Calculated properties

| Formula | Theory | Remark | Oxygen coverage [ML] |
|---|---|---|---|
| O/Zr(0001) (30 L O2 at 300 K) | kinetic Monte Carlo on the mean of r2SCAN and BEEF-vdW | a bulk oxide is more stable | 0.89 |
| monolayer Pt/Ir(111) surface with oxygen adsorbed from 1000 L of O2 at 250 K | kinetic Monte Carlo on the mean of r2SCAN and BEEF-vdW | - | 0.00 |